1. KLaHgBr6 (space group P312, no. 149), at 1 GPa: HSE06 (remark: without LO-TO splitting) ω_max(Γ) 166 cm-1
2. LuAl (space group Pm-3m, no. 221), +1.6% uniaxial strain along [001]: PBEsol (remark: without LO-TO splitting) ω_max(Γ) 239 cm-1
3. TiPtAg (space group I4mm, no. 107), on the lattice of TiNiAg: HSE12s (remark: without LO-TO splitting) ω_max(Γ) 287 cm-1
4. In2SbSe (space group P4/mmm, no. 123): PBEsol (remark: without LO-TO splitting) ω_max(Γ) 166 cm-1